DFT results

formula, symmetry, functional, result
SrZnGe, P-6m2, PBEsol, elastic modulus C33 83.19 GPa; elastic modulus C44 28.50 GPa; ν_H 0.213; polycrystalline longitudinal sound velocity 4.372 km/s; polycrystalline shear wave velocity 2.640 km/s; θ_D from the mean sound velocity 301.2 K
Ru₂IrSi₃, P4/mmm, PBEsol, elastic modulus C33 426.6 GPa; elastic modulus C44 110.6 GPa; ν_H 0.383
Pt₂CuIn₄, R-3m, PBEsol, elastic modulus C33 159.1 GPa; elastic modulus C44 32.39 GPa; ν_H 0.403; polycrystalline longitudinal sound velocity 3.415 km/s; polycrystalline shear wave velocity 1.379 km/s; θ_D from the mean sound velocity 170.0 K
Ca₂Ir₂GaGe, P4mm, r²SCAN, elastic modulus C33 93.84 GPa; elastic modulus C44 36.81 GPa; ν_H 0.234; polycrystalline longitudinal sound velocity 4.152 km/s; polycrystalline shear wave velocity 2.446 km/s; θ_D from the mean sound velocity 294.2 K
Y5Bi4Se, I4/m, PBEsol, elastic modulus C33 155.5 GPa; elastic modulus C44 22.56 GPa; ν_H 0.259; polycrystalline longitudinal sound velocity 3.785 km/s; polycrystalline shear wave velocity 2.159 km/s; θ_D from the mean sound velocity 232.7 K
RhGa₄Al, I4/mcm, HSE06, elastic modulus C33 212.2 GPa; elastic modulus C44 16.60 GPa; highest Γ-point phonon frequency of the simulation cell 427.9 cm^-1; ν_H 0.355; polycrystalline longitudinal sound velocity 4.583 km/s; polycrystalline shear wave velocity 2.174 km/s
Sc₈InS₄, I4/m, PBEsol, elastic modulus C33 154.3 GPa; elastic modulus C44 52.54 GPa; ν_H 0.293; polycrystalline longitudinal sound velocity 5.918 km/s; polycrystalline shear wave velocity 3.203 km/s; θ_D from the mean sound velocity 392.0 K
Zr₂MoGe₂, P4/mbm, PBEsol, elastic modulus C33 251.3 GPa; elastic modulus C44 125.5 GPa; ν_H 0.257; polycrystalline longitudinal sound velocity 6.046 km/s; polycrystalline shear wave velocity 3.459 km/s; θ_D from the mean sound velocity 441.4 K
GaAl₄N₅, I-4, PBEsol, elastic modulus C33 283.5 GPa; elastic modulus C44 172.1 GPa; ν_H 0.255; calculated Vickers hardness (empirical relation) 17.47 GPa; polycrystalline longitudinal sound velocity 9.553 km/s; polycrystalline shear wave velocity 5.476 km/s
Hf3NbAl2C2, P3m1, PBEsol, elastic modulus C33 269.0 GPa; elastic modulus C44 119.4 GPa; ν_H 0.206; polycrystalline longitudinal sound velocity 5.715 km/s; polycrystalline shear wave velocity 3.478 km/s; θ_D from the mean sound velocity 456.8 K
Sr2RhAuC, P4/mmm, PBEsol, elastic modulus C33 313.5 GPa; elastic modulus C44 16.55 GPa; ν_H 0.290; polycrystalline longitudinal sound velocity 3.995 km/s; polycrystalline shear wave velocity 2.171 km/s; θ_D from the mean sound velocity 256.3 K
LaScTiIr₂, I-4m2, PBEsol, elastic modulus C33 185.4 GPa; elastic modulus C44 8.89 GPa; ν_H 0.438; polycrystalline longitudinal sound velocity 3.892 km/s; polycrystalline shear wave velocity 1.292 km/s; θ_D from the mean sound velocity 160.2 K
La₂BiTe, I4₁/amd, PBEsol, elastic modulus C33 148.2 GPa; elastic modulus C44 14.55 GPa; ν_H 0.285; polycrystalline longitudinal sound velocity 3.574 km/s; polycrystalline shear wave velocity 1.961 km/s; θ_D from the mean sound velocity 201.0 K
Rb2NbCl4Br2, I4/mmm, PBEsol, elastic modulus C33 20.44 GPa; elastic modulus C44 9.15 GPa; ν_H 0.274; polycrystalline longitudinal sound velocity 2.560 km/s; polycrystalline shear wave velocity 1.429 km/s; θ_D from the mean sound velocity 154.5 K
Co₄PdAl₅, P4/mmm, r²SCAN, elastic modulus C33 278.9 GPa; elastic modulus C44 134.6 GPa; ν_H 0.246; polycrystalline longitudinal sound velocity 7.214 km/s; polycrystalline shear wave velocity 4.188 km/s; θ_D from the mean sound velocity 606.7 K
La4Zn3Ga, R-3m, HSE06, elastic modulus C33 94.13 GPa; elastic modulus C44 23.93 GPa; ν_H 0.260; polycrystalline longitudinal sound velocity 3.648 km/s; polycrystalline shear wave velocity 2.077 km/s; θ_D from the mean sound velocity 229.1 K